{"formula": "interstitial C near the interface of amorphous Al2O3 on amorphous InGaZn4O7", "case": "1.3 Å into the amorphous Al2O3 from interface 2, bonded to 2 O + 1 Zn at charge +2, bonded to 1 Al + 1 In + 2 O at charge 0", "xc": "HISS", "remark": "one site in one model; a metastable level in HSE06; includes a wider rearrangement of the stack; not converged with the cell's size; the same calculation in HSE06 missed its lab check", "trap energy E_T − E_V for the +1/0 transition, with respect to the a-InGaZn₄O₇ valence band [eV]": 3.07}